- In<sub>2</sub>GaAlN<sub>4</sub> in P2<sub>1</sub>, +3% [100]/[010] shear strain: r2SCAN meta-GGA energy relative to the unstrained structure 2.667 meV per atom, σ<sub>shear</sub> 2.184 GPa
- Hg<sub>6</sub>SSe<sub>2</sub>Te<sub>3</sub> in P3m1, +1.8% [0001]/[1-100] shear strain: PET-OMat-S (machine-learned potential) energy relative to the unstrained structure 0.382 meV per atom, σ<sub>shear</sub> 0.209 GPa
- lanthanum lutetium oxide in P3m1, -1.6% biaxial strain parallel to (0001): DFT (PBE) energy relative to the unstrained structure 6.640 meV per atom, direction-averaged in-plane stress σ<sub>ip</sub> (positive for tension) -4.451 GPa
- Ge3Si in P-4m2, +1% uniaxial strain along [001]: DFT (PBE) energy relative to the unstrained structure 0.637 meV per atom, uniaxial stress (+ tensile, − compressive) 0.976 GPa